{"formula": "Ag4BiP10", "sg": "R3m", "xc": "r2SCAN", "4d-projected electron count per Ag site in the occupied bands": 9.8, "mean energy of the filled silver 4d states measured from the Fermi level [eV]": -5.05, "6s-projected electron count per Bi site in the occupied bands": 1.9, "mean energy of the filled bismuth 6s states measured from the Fermi level [eV]": -11.52, "6p-projected electron count per Bi site in the occupied bands": 2.9, "mean energy of the filled bismuth 6p states measured from the Fermi level [eV]": -3.90}
{"formula": "Au4PbP10", "sg": "R3m", "xc": "r2SCAN shifted to the HSE06 gap", "refractive index n (λ → ∞)": 3.70, "optical permittivity ε_opt": 13.7, "n at 589 nm": 4.78, "long-wavelength birefringence": 0.039, "589 nm birefringence": 0.145, "energy at which direct absorption first reaches 1 per micrometre [eV]": 1.59}
{"formula": "Pt2CuSn", "sg": "P4/mmm", "xc": "r2SCAN", "closest Pt–Cu contact distance [Å]": 2.79, "closest Pt–Sn contact distance [Å]": 2.79}
{"formula": "BaMgAgAl2", "sg": "Imm2", "xc": "r2SCAN", "bulk modulus B [GPa]": 48}
{"formula": "zinc orthosilicate-II", "xc": "r2SCAN", "mh (∥ ab) [mₑ]": 4.3, "c-axis hole mass mh,c [mₑ]": 8.9}
{"formula": "Ti5Ru4Pd", "sg": "P4/mmm", "xc": "r2SCAN", "imaginary part of the interband dielectric function at 3 eV": 26, "imaginary part of the interband dielectric function at 5 eV": 13}
{"formula": "Ti2Nb2VB6", "sg": "Cmmm", "xc": "r2SCAN", "imaginary part of the interband dielectric function at 3 eV": 16, "imaginary part of the interband dielectric function at 5 eV": 11}
{"formula": "CsAgFe2Br8", "sg": "P-3", "xc": "r2SCAN+U+rVV10", "electric field gradient (EFG) Vzz at cesium nuclei [×10²¹ V/m²]": 0.36, "Cs quadrupolar asymmetry parameter ηQ": 0.05, "abs(CQ) for Cs [MHz]": 0.030, "highest zero-field quadrupole resonance frequency of the Cs nuclei [MHz]": 0.006, "electric field gradient (EFG) Vzz at silver nuclei [×10²¹ V/m²]": -0.62, "Ag quadrupolar asymmetry parameter ηQ": 0.19}
{"formula": "TlMnIBr2", "sg": "P21/m", "xc": "r2SCAN+U+rVV10", "hole eff. mass (2° from c) [mₑ]": 0.56, "hole effective mass along the b axis [mₑ]": 2.4, "hole effective mass at 2° from the a* axis [mₑ]": 13}
{"formula": "Zr5Mn4Fe", "sg": "P4/mmm", "xc": "r2SCAN", "ρ × λ (worst axis) [×10⁻¹⁶ Ω m²]": 17.4, "transport spin polarization Pt [%]": 12}
{"formula": "Ta2VMn", "sg": "P4/mmm", "xc": "r2SCAN", "electric field gradient (EFG) Vzz at tantalum nuclei [×10²¹ V/m²]": 2.75, "Ta quadrupolar asymmetry parameter ηQ": 0.00, "abs(CQ) for Ta [MHz]": 211, "highest zero-field quadrupole resonance frequency of the Ta nuclei [MHz]": 45.2, "electric field gradient (EFG) Vzz at vanadium nuclei [×10²¹ V/m²]": 1.45, "V quadrupolar asymmetry parameter ηQ": 0.00}
{"formula": "Ag2MgMnCl6", "sg": "R3", "xc": "r2SCAN+U shifted to the HSE06 gap", "ordinary refractive index at 589 nm": 1.90, "refractive index for 589 nm light polarised parallel to the c-axis": 1.86}